Calculated properties

B3As2Sb (Imm2) by DFT (PBEsol) → maximum first-shell B–neighbour separation r$_{max}$ 2.260 Å